DFT results

LaPd2Ge2 (#139) was studied in r²SCAN, where its DOS within ~0.2 eV of E_F equals 0.516 states/eV per atom.
Substitutional bismuth on the titanium site (site 2 of 2) in LiTi2O4 (#44) (1 in 10) was studied in r²SCAN, where its DOS within ~0.4 eV of E_F equals 0.190 states/eV per atom.
The (110) facet of sodium sulfide (Na2S) (#225) (15.8 Å film) was studied in HSE06@PBE, where its VBM depth below vacuum equals 5.36 eV.
The (11-20) surface of ScInN2 (P3m1) (7.1 Å film) was studied in B3LYP+D3(BJ)-ATM, where its electron affinity χ equals 2.69 eV.
A neutral O interstitial in NbPO5 (P4/nmm) (28-atom cell, from the pure elements) was studied in MACE-MPA-0 (machine-learned potential) (remark: doubtful), where its E_f equals 1.37 eV.
GaAlNP (#8) was studied in GGA-PBEsol (remark: doubtful: the gap is so narrow that the bands may be crossed or inverted), where its calculated smallest valence-to-conduction band gap at the same k-point equals 0.269 eV.
Substitutional arsenic on the germanium site in ThRu2Ge2 (#139) (1 in 10) was studied in r²SCAN, where its a-axis length equals 4.279 Å, its c-axis lattice parameter equals 9.954 Å, its average distance from the dopant site to its 5 nearest neighbors equals 2.470 Å and its volumetric strain based on volume per atom equals -0.060 %.
Within GGA-PBEsol, the (110) surface of InGaAlP3 (C2221) (10.6 Å film) is found to have a VBM depth below vacuum of 5.08 eV.
Within PET-OMat-S (machine-learned potential), FeCo5 (#10) is found to have a V/N of 11.0 Å^3/atom.
The (001) facet of FeAs4 (#15) (20.7 Å film) was studied in PET-OMat-S (machine-learned potential), where its specific surface energy equals 0.49 J/m².
cubic Laves phase HfV2 was studied in r²SCAN, where its a-axis length equals 7.291 Å. As measured, it has a = 7.4 Å (C15 Laves, 298 K).
The (111) surface of L12 Pd3Fe (Pm-3m) (8.8 Å film) was studied in GGA-PBEsol (remark: doubtful), where its DOS within ~0.2 eV of E_F equals 0.921 states/eV per atom and its degree of spin polarisation around E_F equals -40.47 %.